DFT (PBEsol) gives TiBiFe2O6 (R3) (at 6 GPa) (remark: not the ground state) a ΔV/V0 of -3.622 %.
DFT (PBEsol) predicts that geikielite (MgTiO3) (R-3) (at 2.5 GPa) has a ΔV/V0 of -1.396 %.
DFT (PBEsol) gives ordered YSc0.5In0.5N2 (R3m) (at 16 GPa) a ΔV/V0 of -7.251 %.
DFT (PBE) gives Ti2YScO6 (P3m1) (at 6 GPa) a ΔV/V0 of -3.818 %.
DFT (PBE) gives LiPbN (P42/mmc) (at 4.5 GPa) a ΔV/V0 of -6.569 %.
DFT (PBEsol) gives CaCNSb (R3m) (at 0.5 GPa) a ΔV/V0 of -1.898 %.
DFT (PBE) gives NiPtAsI (P3m1) (at 8 GPa) a ΔV/V0 of -8.968 %.
DFT (PBEsol) predicts that rhombohedral Sb (R-3m) (at 6 GPa) has a ΔV/V0 of -9.975 %.